compound	symmetry	method	result
In2AlAs3 (indium aluminum arsenide)	C2221, no. 20	PET-OMAD-S (machine-learned potential)	Hill-averaged shear modulus GH 26.96 GPa; E_VRH 69.90 GPa; VRH Poisson's ratio 0.297; empirical Vickers hardness estimate 4.070 GPa; polycrystalline longitudinal sound velocity 4.290 km/s; speed of sound (shear waves, polycrystal) 2.307 km/s
RuNiSi (ruthenium nickel silicide)	Pnma, no. 62	MACE-MPA-0 (machine-learned potential)	Hill-averaged shear modulus GH 105.0 GPa; E_VRH 274.4 GPa; max. Γ phonon freq. (computed cell) 346.8 cm-1; VRH Poisson's ratio 0.307; polycrystalline longitudinal sound velocity 6.577 km/s; speed of sound (shear waves, polycrystal) 3.470 km/s
ScSbTe	Pnma, no. 62	PET-OMAD-S (machine-learned potential)	Hill-averaged shear modulus GH 40.05 GPa; E_VRH 100.1 GPa; VRH Poisson's ratio 0.249; polycrystalline longitudinal sound velocity 4.243 km/s; speed of sound (shear waves, polycrystal) 2.452 km/s; Debye temperature (elastic) 279.2 K
La5P4Sb	C2/m, no. 12	PET-OMAD-S (machine-learned potential)	Hill-averaged shear modulus GH 25.47 GPa; E_VRH 67.64 GPa; VRH Poisson's ratio 0.328; polycrystalline longitudinal sound velocity 4.243 km/s; speed of sound (shear waves, polycrystal) 2.148 km/s; Debye temperature (elastic) 235.3 K
Sr9Sn3O2 (strontium tin oxide)	P-3m1, no. 164	MACE-MPA-0 (machine-learned potential)	Hill-averaged shear modulus GH 26.96 GPa; E_VRH 64.79 GPa; C11 74.57 GPa; C12 18.46 GPa; C13 15.71 GPa; C33 76.65 GPa
alpha-iron(II) molybdate	-	SevenNet-0 (machine-learned potential)	Hill-averaged shear modulus GH 25.55 GPa; E_VRH 70.73 GPa; VRH Poisson's ratio 0.384
InSnSb (indium tin antimonide)	R3m, no. 160	PET-MAD-S 1.6 (machine-learned potential)	Hill-averaged shear modulus GH 13.45 GPa; E_VRH 34.97 GPa; C11 49.78 GPa; C12 21.84 GPa; C13 20.63 GPa; C33 38.72 GPa
HgSnSe (mercury tin selenide)	P3m1, no. 156	PBEsol	Hill-averaged shear modulus GH 12.12 GPa; E_VRH 31.88 GPa; C11 47.03 GPa; C12 8.72 GPa; C13 28.67 GPa; C33 41.64 GPa